Computed values

GGA-PBEsol run on ordered CsCl0.2Br0.8 (#87), +4.5% shear deformation between [100] and [001] finished: total energy per atom referenced to zero strain = 0.898 meV atom⁻¹, τ = 0.141 GPa
PET-OMat-S (machine-learned potential) run on hcp Ag (P63/mmc), -1.5% biaxial strain in the (0001) plane finished: total energy per atom referenced to zero strain = 3.425 meV atom⁻¹, ⟨σ∥⟩ (tension positive) = -2.303 GPa
MACE-MPA-0 (machine-learned potential) run on VNb2TaO10 (#81), (001) biaxial strain, ε = -1.2% (remark: doubtful) finished: total energy per atom referenced to zero strain = 1.931 meV atom⁻¹, ⟨σ∥⟩ (tension positive) = -1.500 GPa
PET-OMat-S (machine-learned potential) run on hexagonal WO3 (P6/mmm), +4.5% shear strain between [11-20] and [1-100] finished: total energy per atom referenced to zero strain = 13.66 meV atom⁻¹, τ = 6.176 GPa